Simulation summary

- NaSH (Cmc21): r²SCAN+rVV10 calculated minimum direct band gap 3.80 eV
- TlReO4 (thallium perrhenate) (Pnma, orthorhombic): hybrid DFT (HSE06) calculated minimum direct band gap 4.39 eV